At the HSE06 on r²SCAN geometries level, an O atom (bonded to 2 In, 1 Ga and 1 Zn at 1.91 to 2.60 Å) in InGaZnO4 (amorphous, low density, 4.75 g/cm³) (defect-free, melt-quenched sample 7) (remark: such values missed their lab check; a learned potential made the glass) shows a C_Q(¹⁷O) of 5.20 MHz.